Simulation summary

We ran r2SCAN on Al2Te3 [Cc] (at 1 GPa) and found that its computed smallest direct gap is 1.885 eV. As measured, Al2Te3 (hexagonal, P63mc) at ambient pressure has a band gap of 2.3 eV.